First-principles data

According to PBEsol, a neutral vacancy on the Li sublattice in ilmenite-type lithium tantalate (40-atom supercell) has a total spin magnetic moment of the cell of 0.999 μB and a largest atomic spin magnetic moment of 0.063 μB. At the PBE level, the (001) face of delta-titanium nitride (6.4-Å-thick slab) shows a mean NN distance of 2.061 Å, a film thickness measured between the outermost atomic centers of 4.387 Å and a shortest nearest-neighbor distance of 1.992 Å. According to PET-OMat-S (machine-learned potential), the (010) surface of Pb3Sn2Se2Te3 in Imm2 (12.5 Å film) has a specific surface energy of 0.1 J/m^2. According to PBEsol, InAlGa2O6 in R3 has an atomic volume of 10 Å³ per atom.